First-principles data

Crystal  Space group  measured  Functional  Remark  Result
Sc<sub>23</sub>MoTeSe<sub>23</sub>S<sub>24</sub>  P1  -  DFT-r2SCAN  the magnetic order is undecided  largest atomic magnetic moment 1.90 μ_B; μ_0M_s 0.02 T; E(lowest non-FM order) − E(FM) 0.0 meV per magnetic atom
ZrTa<sub>2</sub>S<sub>7</sub>  P2<sub>1</sub>/m  -  r2SCAN+rVV10  -  largest atomic magnetic moment 0.31 μ_B; μ_0M_s 0.00 T; spin polarization ratio at the Fermi energy (absolute value) 0.00 %; E(lowest non-FM order) − E(FM) -26 meV per magnetic atom
Zr<sub>5</sub>Co<sub>4</sub>  I-43m  -  DFT-r2SCAN  -  largest atomic magnetic moment 1.53 μ_B; μ_0M_s 0.31 T; spin polarization ratio at the Fermi energy (absolute value) 44 %; E(lowest non-FM order) − E(FM) 7 meV per magnetic atom
Mn<sub>2</sub>AlN<sub>3</sub>  Cm  -  r2SCAN+rVV10  -  largest atomic magnetic moment 3.73 μ_B; μ_0M_s 0.00 T; E(lowest non-FM order) − E(FM) -145.4 meV per magnetic atom
Co<sub>15</sub>RuAl<sub>15</sub>B  Cm  -  DFT-r2SCAN  -  largest atomic magnetic moment 0.79 μ_B; spin polarization ratio at the Fermi energy (absolute value) 11 %
Al<sub>2</sub>VS<sub>4</sub>  P-3m1  -  r2SCAN+rVV10  -  largest atomic magnetic moment 2.28 μ_B; μ_0M_s 0.00 T; E(lowest non-FM order) − E(FM) -112 meV per magnetic atom
MnN  F-43m  MnN (θ, tetragonally distorted rocksalt, I4/mmm): ordered moment = 3.3 μB (for Mn, 298 K, neutron powder diffraction)  DFT-r2SCAN  -  largest atomic magnetic moment 2.84 μ_B; μ_0M_s 0.00 T; spin polarization ratio at the Fermi energy (absolute value) 0.00 %; E(lowest non-FM order) − E(FM) -151 meV per magnetic atom
AlVO<sub>3</sub>  R-3  -  DFT-HSE06  -  largest atomic magnetic moment 1.50 μ_B; μ_0M_s 0.00 T; E(lowest non-FM order) − E(FM) -33.9 meV per magnetic atom
Lu<sub>3</sub>Al<sub>3</sub>Ti<sub>2</sub>O<sub>12</sub>  Ia-3d  -  DFT-r2SCAN  the magnetic order is undecided  largest atomic magnetic moment 0.69 μ_B; μ_0M_s 0.03 T
NaMo<sub>3</sub>B<sub>8</sub>  C2/m  -  DFT-r2SCAN  -  largest atomic magnetic moment 0.40 μ_B; μ_0M_s 0.00 T; spin polarization ratio at the Fermi energy (absolute value) 0.00 %; E(lowest non-FM order) − E(FM) -9.1 meV per magnetic atom
NiPd<sub>3</sub>  P4/nmm  -  DFT-r2SCAN  -  largest atomic magnetic moment 0.91 μ_B; μ_0M_s 0.38 T; spin polarization ratio at the Fermi energy (absolute value) 65 %; E(lowest non-FM order) − E(FM) 23.9 meV per magnetic atom
Sr<sub>15</sub>Co<sub>2</sub>Sc<sub>2</sub>Ti<sub>6</sub>O<sub>35</sub>  P1  -  DFT-r2SCAN  the magnetic order is undecided  largest atomic magnetic moment 1.41 μ_B; μ_0M_s 0.06 T; E(lowest non-FM order) − E(FM) 0.0 meV per magnetic atom
MnAlReO7  P-3  -  r2SCAN+U+rVV10  the magnetic order is undecided  largest atomic magnetic moment 2.58 μ_B; μ_0M_s 0.31 T; E(lowest non-FM order) − E(FM) 0.0 meV per magnetic atom
LiMg<sub>7</sub>Ti<sub>8</sub>O<sub>24</sub>  R3  -  r2SCAN+U  the magnetic order is undecided  largest atomic magnetic moment 0.07 μ_B; μ_0M_s 0.03 T; spin polarization ratio at the Fermi energy (absolute value) 81 %; E(lowest non-FM order) − E(FM) 3 meV per magnetic atom
Na<sub>2</sub>ReO<sub>4</sub>  Fd-3m  -  DFT-r2SCAN  -  largest atomic magnetic moment 0.38 μ_B; μ_0M_s 0.12 T; spin polarization ratio at the Fermi energy (absolute value) 100 %; E(lowest non-FM order) − E(FM) 21 meV per magnetic atom
FeNi<sub>6</sub>Al  Fm-3m  -  DFT-r2SCAN  -  largest atomic magnetic moment 3.25 μ_B; μ_0M_s 0.85 T; spin polarization ratio at the Fermi energy (absolute value) 47 %; E(lowest non-FM order) − E(FM) 44 meV per magnetic atom
La<sub>3</sub>SbN  R-3m  -  DFT-r2SCAN  the magnetic order is undecided  largest atomic magnetic moment 0.04 μ_B; μ_0M_s 0.03 T; spin polarization ratio at the Fermi energy (absolute value) 6 %
Mn8CoNi3Al4  P-43m  -  DFT-r2SCAN  -  largest atomic magnetic moment 3.58 μ_B; μ_0M_s 0.21 T; spin polarization ratio at the Fermi energy (absolute value) 3 %; E(lowest non-FM order) − E(FM) -116 meV per magnetic atom
Co<sub>2</sub>CrN<sub>3</sub>  Imm2  -  DFT-r2SCAN  -  largest atomic magnetic moment 1.47 μ_B; μ_0M_s 0.00 T; spin polarization ratio at the Fermi energy (absolute value) 0.00 %; E(lowest non-FM order) − E(FM) -81 meV per magnetic atom
MnPd<sub>3</sub>Te<sub>8</sub>  C2/m  -  r2SCAN+rVV10  the magnetic order is undecided  largest atomic magnetic moment 3.72 μ_B; μ_0M_s 0.00 T; spin polarization ratio at the Fermi energy (absolute value) 0.00 %; E(lowest non-FM order) − E(FM) -2 meV per magnetic atom
GdBi15Te15Se16S  P1  -  r2SCAN+rVV10  the magnetic order is undecided  largest atomic magnetic moment 7.01 μ_B
Ag<sub>4</sub>CuAl<sub>2</sub>F<sub>12</sub>  P-1  -  r2SCAN+rVV10  the magnetic order is undecided  largest atomic magnetic moment 0.79 μ_B; μ_0M_s 0.00 T; E(lowest non-FM order) − E(FM) 0.0 meV per magnetic atom
CoMnSiO<sub>4</sub>  Pnma  -  r2SCAN+U  -  largest atomic magnetic moment 4.23 μ_B; μ_0M_s 0.00 T; E(lowest non-FM order) − E(FM) -21 meV per magnetic atom
Ni<sub>21</sub>Cd<sub>5</sub>In<sub>9</sub>Sb<sub>7</sub>  P-6  -  DFT-r2SCAN  the magnetic order is undecided  largest atomic magnetic moment 0.13 μ_B; μ_0M_s 0.04 T; spin polarization ratio at the Fermi energy (absolute value) 16 %; E(lowest non-FM order) − E(FM) 1 meV per magnetic atom
Co<sub>17</sub>Ni<sub>12</sub>  I-43m  -  DFT-r2SCAN  -  largest atomic magnetic moment 2.04 μ_B; μ_0M_s 1.48 T; spin polarization ratio at the Fermi energy (absolute value) 71 %; E(lowest non-FM order) − E(FM) 33 meV per magnetic atom
Ca7Cu17O24  Pmm2  -  r2SCAN+U  -  largest atomic magnetic moment 0.69 μ_B; μ_0M_s 0.00 T; E(lowest non-FM order) − E(FM) -106 meV per magnetic atom
Sc<sub>6</sub>RuSn<sub>2</sub>  P-62m  -  DFT-r2SCAN  -  largest atomic magnetic moment 0.13 μ_B; μ_0M_s 0.06 T; spin polarization ratio at the Fermi energy (absolute value) 33 %; E(lowest non-FM order) − E(FM) 4 meV per magnetic atom
CrBe31C16  I-43m  -  DFT-r2SCAN  the magnetic order is undecided  largest atomic magnetic moment 2.45 μ_B; μ_0M_s 0.14 T; spin polarization ratio at the Fermi energy (absolute value) 100 %
Hf3AgC2  P63/mmc  -  DFT-r2SCAN  the magnetic order is undecided  largest atomic magnetic moment 0.03 μ_B; μ_0M_s 0.03 T; spin polarization ratio at the Fermi energy (absolute value) 6 %
Fe<sub>2</sub>NiPd  Pmma  -  DFT-r2SCAN  -  largest atomic magnetic moment 3.12 μ_B; μ_0M_s 1.66 T; spin polarization ratio at the Fermi energy (absolute value) 41 %; E(lowest non-FM order) − E(FM) 10.4 meV per magnetic atom
MnTa3S6  P6322  -  r2SCAN+rVV10  -  largest atomic magnetic moment 4.10 μ_B; μ_0M_s 0.28 T; spin polarization ratio at the Fermi energy (absolute value) 47 %; E(lowest non-FM order) − E(FM) 20 meV per magnetic atom
RbK6Mo3O13  P-1, #2  -  r2SCAN+U  the magnetic order is undecided  largest atomic magnetic moment 0.92 μ_B; μ_0M_s 0.03 T; E(lowest non-FM order) − E(FM) 0.0 meV per magnetic atom